non-crystalline In–Ga–Zn oxide with [In]:[Ga]:[Zn] = 5:1:6, O atom (neighbours Ga at 1.83 Å (which has 4 O), In at 2.07 Å (5 O), In at 2.19 Å (6 O)), quenched structure 2, no defects | HSE06 ΔSCF on r²SCAN geometries (remark: not checked against measurements; a learned potential made the glass) | O 1s core-level binding energy shift relative to the O average in the defect-free film: -0.06 eV
amorphous InGaZnO4 (cooled at 270 K/ps), O atom (bonded to 1 In, 1 Ga and 2 Zn; 2.82 Å from the defect) at interstitial H (charge -1; as H on metal; nearest metals Zn at 1.7 Å, Zn at 1.7 Å, Zn at 2.4 Å, Zn at 2.5 Å and Zn at 3.0 Å) | HSE06 on r²SCAN geometries (remark: such values missed their lab check; a learned potential made the glass; usually not the lowest form at this charge) | C_Q (e²qQ/h) of ¹⁷O: 3.77 MHz
outward migration of atomic boron at the aluminum-terminated (110) surface of Al<sub>3</sub>Ta, B_sub → B_ads at 1.4 atoms nm⁻², minimum-energy sites, subsurface site taken within the first 2.15 Å | rev-vdW-DF2 + harmonic transition-state theory (remark: not checked against measurements; a lower route may have been missed; the saddle leads to a state with a displaced host atom) | log₁₀ k (T = 200 °C, k in s⁻¹): 0.2 | log₁₀ k (T = 300 °C, k in s⁻¹): 2.5 | log₁₀ k (T = 400 °C, k in s⁻¹): 4.1
monoclinic HfO2 in P21/c, Si on O's site, on the 4e site with 3 Hf + 1 O neighbours at a mean 2.19 Å | r²SCAN with HSE06 band edges (remark: such peaks were too low in GaN) | PL peak position for radiative electron capture by the +3 charge state: 1.76 eV
tin–lutetium neutral-atom pair in isolation, lowest state found, referenced to the free atoms | scalar-relativistic PBE0 (remark: not checked against measurements) | V(r = 0.4 Å): 7902.2 eV | V(r = 0.45 Å): 5436.0 eV | V(r = 0.5 Å): 3838.1 eV | V(r = 0.6 Å): 2069.5 eV | V(r = 0.7 Å): 1182.3 eV | V(r = 0.8 Å): 693.4 eV
reaction Ru(CH2C(CH)CH2)(cymene)* → Ru(cymene)* + CH2C(CH)CH2* on Ru(0001), cymene: p-cymene | harmonic transition-state theory on RPBE//rev-vdW-DF2 | base-10 logarithm of the forward reaction rate constant in s⁻¹ at 200 °C: 9.2 | base-10 logarithm of the forward reaction rate constant in s⁻¹ at 300 °C: 9.9 | base-10 logarithm of the forward reaction rate constant in s⁻¹ at 400 °C: 10.3 | log10 of the site-normalized backward rate constant in s⁻¹ at unit coverages, 300 °C: 8.6
aqueous conversion of [Ni(H3SiO4)2(H2O)4] (octahedral, triplet, ligand bound by 1 O and 1 OH, protonated at O ×5 and coordinated O) to [Ni(H3SiO4)2(H2O)3] (octahedral, triplet, ligand bound by 2 O and 1 OH, protonated at O ×5 and coordinated O), balanced by liquid water; ligand, in any protonation state: silicate | LC-ωPBE-D3(BJ)/SMD//B3LYP-D4 with no outer waters (remark: not checked against measurements) | change in standard Gibbs free energy at 25 °C: 5.6 kJ mol⁻¹
clean Si(001)-(2×1) with a single subsurface Ge dopant atom just under the site, reaction SiH4(g) → SiH3* + H* (dissociative adsorption) at the two atoms of one dimer (bare Si and bare Si), in-plane supercell area 2.36 nm² | RPBE//r²SCAN+rVV10 (remark: r2SCAN+rVV10 missed its lab check on barriers) | activation barrier from the adsorbed state: 0.29 eV | energy of the transition state above the separated reactants: 0.29 eV | ΔE‡_rev: 1.98 eV
3C-SiC in F-43m, Pt on Si's site, charge +2, no free-carrier scattering, 1e20 defects/cm³ | HSE06 (partly with r²SCAN force constants) + T-matrix and Boltzmann transport (remark: the same calculation in r2SCAN missed its lab check on dopants that give free carriers; from a small supercell, whose images affect the defect strongly) | average mass-only phonon-defect scattering rate at 2 THz: 3.8 ns⁻¹ | average mass-only phonon-defect scattering rate at 3 THz: 51 ns⁻¹ | average mass-only phonon-defect scattering rate at 4 THz: 760 ns⁻¹ | average mass-only phonon-defect scattering rate at 6 THz: 130 ns⁻¹ | average mass-only phonon-defect scattering rate at 8 THz: 65 ns⁻¹ | average mass-only phonon-defect scattering rate at 12 THz: 64 ns⁻¹
splitting of surface-bound SiHCl<sub>3</sub> into adsorbed SiCl<sub>3</sub> and one hydrogen adatom on the silicon-terminated (111) face of CoSi<sub>2</sub> precovered with 9.0 chlorine atoms per square nanometer, slab cell with a surface area of 1.12 nm² | harmonic transition-state theory on rev-vdW-DF2 (remark: this method missed its lab check on clean surfaces' barriers; the surface itself rearranges; the barrier may be too high, as the path starts above the reactants' lowest state; the layer rearranges into a higher form than its reference, and a lower one may exist; may include a further rebuilding of the surface; may be too fast, as any rise to the separated fragments isn't counted) | base-10 logarithm of the forward reaction rate constant in s⁻¹ at 200 °C: -16.4 | base-10 logarithm of the forward reaction rate constant in s⁻¹ at 300 °C: -11.6 | base-10 logarithm of the forward reaction rate constant in s⁻¹ at 400 °C: -8.2
wurtzite zinc monoxide in P6<sub>3</sub>mc, As substituting for O, q = 0, S = 1/2, approximate Cs symmetry | r²SCAN on HSE06 geometries | summed spin population Σρ(As): 0.49 electrons | summed spin population Σρ(O): 0.30 electrons | summed spin population Σρ(Zn): 0.21 electrons
interstitial H in amorphous In-Zn-O with an In/Zn atomic ratio of 1/2, simulation cell of 156 atoms, sample ID 6, Fermi level at the conduction band bottom, energies vs. ½H<sub>2</sub> | HSE06 (remark: a learned potential made the glass; not checked against measurements; the trap may ionise in a larger cell; includes a lasting rearrangement of the glass) | formation energy E<sub>f</sub> at the most favorable site for OH with two neighboring trapped electrons at charge -1: 0.74 eV
zinc blende cadmium monosulfide in F-43m, Mg interstitial | r²SCAN with HSE06 band edges + a hydrogenic model with r²SCAN's band mass (remark: a lower state may be missing) | ε(+/2+) − E<sub>v</sub>: 2.00 eV | E<sub>c</sub> − ε(+/2+): 0.11 eV | ε(0/+) − E<sub>v</sub>: 2.08 eV | donor ionization energy (0/+): 0.03 eV
a-Al<sub>2</sub>O<sub>3</sub> slab with 7.2 surface OH per nm², reaction [C6H5N]H* + Ru(EtCp)2 → [C6H5N]Ru(EtCp)* + EtCpH (Ru(EtCp)2 = bis(ethylcyclopentadienyl)ruthenium) at a full inhibitor layer of aniline (bound by aniline + OH* → C6H6N* + H2O; 4.5 per nm²), less one molecule per cell,, 10 Pa gas pressure, 1.11 nm² cell | transition-state theory on ωB97M-V//r²SCAN+rVV10 (remark: not checked against measurements; a higher saddle may lie on the way; crowded by its periodic images; one patch of a glass that a learned potential made; the slab has a lower form; with estimated vibrations) | log10 of the net rate per site in s⁻¹ at 150 °C, ignoring competing reactions: -41.4 | log10 of the net rate per site in s⁻¹ at 250 °C, ignoring competing reactions: -33.9 | log10 of the net rate per site in s⁻¹ at 350 °C, ignoring competing reactions: -28.9
an adlayer of CH3CH(CH3)O on N/Ti-terminated TiN(100), 1.07 nm² cell | optB88-vdW//rev-vdW-DF2 (remark: not checked against measurements; a forced packing, past saturation) | average formation energy per adsorbate at a coverage of 7.5 nm⁻², relative to gas-phase CH<sub>4</sub>, H<sub>2</sub>O and H<sub>2</sub>: 1.81 eV
single gallium atom adsorbed on a suspended GaSe monolayer | r²SCAN+rVV10+SOC (remark: such values missed their lab check) | ε(0/+) − E<sub>v</sub>: 1.87 eV | donor ionization energy (0/+): 0.70 eV | (+1/0) transition level referenced to vacuum: -4.19 eV | acceptor ionization energy (-/0): 2.02 eV | E<sub>c</sub> − ε(-/0): 0.55 eV | (0/-1) transition level referenced to vacuum: -4.03 eV